DFT results

Sr4Ti3Nb2O15 [R-3m]
functional: HSE
calculated direct band gap: 3.19 eV
calculated band gap including spin-orbit coupling: 3.09 eV

GaSb2SeS3Cl [P21/m]
functional: r2SCAN+rVV10
net magnetic moment μ: 0.00 Bohr magnetons per atom

MgHfO3 [Pna21]
functional: r²SCAN
formation energy: -3.40 eV/atom

Sr12PbBi5PtSc5O36 [P1], (210)-oriented surface
functional: r²SCAN
remark: may be polar
surface formation energy: 1.20 J/m2

CsTaW3Se2S6 [P63/mmc]
functional: r2SCAN+rVV10
mass density: 6.19 g/cm^3
E_hull (compound itself excluded from the hull): -24 meV/atom
atomization energy per atom: 5.53 eV/atom

Sr4PtO6 [Cmce]
functional: r²SCAN
net magnetic moment μ: 0.00 Bohr magnetons per atom

VO [Pmmn]
functional: r²SCAN
area-weighted mean surface energy from the Wulff construction: 1.43 J/m2
percentage area of the main crystallographic form in the equilibrium habit: 65 %
flatness of the minimum-surface-energy crystal shape: 1.04
elongation of the equilibrium crystal shape: 1.03
sphericity Ψ of the equilibrium particle shape: 0.82
energy of formation of a 5 nm nanocrystal: -2.101 eV/atom

SrLa2Cu2O7 [I4mm], (103)-oriented surface
functional: r²SCAN
remark: may be polar
surface formation energy: 1.32 J/m2